Q: What does optB86b-vdW on r2SCAN geometries give for a Re-on-Nb substitution in columbium carbide (Fm$\bar{3}$m, cubic) (rich limits set by the pure elements or spontaneous vacancies, ignoring other compounds) (remark: not checked against measurements)?
A: The solution energy of Re under Nb-rich conditions, relative to bulk Re is 1.52 eV and the solution energy of Re under C-rich conditions, relative to bulk Re is 1.39 eV.

Task: estimate the RPBE on rescaled r2SCAN geometries result for an interstitial F atom in tungsten silicide (I4/mmm, tetragonal) (under 1 bar each of HF and H2, if no compound forms) (remark: not checked against measurements).
Answer: log10 of the fluorine solubility (atoms per host atom) at 100 °C -83.3, log10 of the fluorine solubility (atoms per host atom) at 400 °C -48.1 and log10 of the fluorine solubility (atoms per host atom) at 800 °C -31.7